splitting of H2* into 2 H* on Si-terminated NiSi2(111) with Si precoverage of 15.6 per nm², 1.15 nm² cell by rev-vdW-DF2 (remark: this method missed its lab check on clean surfaces' barriers) -> activation barrier relative to the adsorbed reactant 0.96 eV, activation energy of the reverse reaction from the separately adsorbed products 1.21 eV, transition-state energy relative to the gas-phase reactant 0.92 eV, TS energy shift, covered minus clean surface, gas-referenced 0.17 eV
clean (111) surface of copper, band of the umbrella of CH3 bonded to Si (3 modes per cell) at the reacting site after the step SiMe3(NMe2) → SiMe3* + NMe2*, 0.9 nm² cell by GGA-PBEsol (remark: such values missed their lab check in r2SCAN+rVV10; the product may have lower forms) -> ω_harm (intensity-weighted mean) 1188 cm⁻¹